DFT results

| formula | symmetry | functional | Debye temperature Θ<sub>D</sub> from the average sound velocity [K] |
|---|---|---|---|
| tetragonal ordered Zn<sub>0.5</sub>Cd<sub>0.5</sub>O | P4/mmm, no. 123 | r2SCAN | 418.4 |
| monoclinic Hf<sub>2</sub>ZrGeSi<sub>2</sub>N<sub>8</sub> | C2, no. 5 | MACE-MPA-0 (machine-learned potential) | 455.0 |
| monoclinic Ga<sub>2</sub>BP<sub>3</sub> | Pm, no. 6 | SevenNet-0+D3(BJ) (machine-learned potential) | 376.4 |
| B2 FeCo | - | MACE-MPA-0 (machine-learned potential) | 540.6 |
| tetragonal ordered InSb<sub>0.5</sub>P<sub>0.5</sub> | P-4m2, no. 115 | MACE-MPA-0+D3(BJ) (machine-learned potential) | 201.2 |
| Cd8SeS3Te4 | P3m1 | SevenNet-0 (machine-learned potential) | 146.1 |
| orthorhombic Sc<sub>2</sub>TaNbO<sub>8</sub> | Immm, no. 71 | SevenNet-0 (machine-learned potential) | 543.0 |
| tetragonal Y<sub>2</sub>PN | P4/mmm, no. 123 | PET-OMat-S (machine-learned potential) | 476.4 |
| tetragonal ordered Si<sub>0.75</sub>Ge<sub>0.25</sub> | P-4m2, no. 115 | SevenNet-l3i5 (machine-learned potential) | 454.5 |
| orthorhombic In<sub>3</sub>NPAs | Imm2, no. 44 | SevenNet-0 (machine-learned potential) | 213.6 |
| monoclinic SnGeSi<sub>2</sub>O<sub>8</sub> | Pm, no. 6 | SevenNet-l3i5+D3(BJ) (machine-learned potential) | 792.3 |
| monoclinic SnSi<sub>3</sub>C<sub>2</sub>Ge<sub>2</sub> | Pm, no. 6 | PET-MAD-S 1.6 (machine-learned potential) | 478.4 |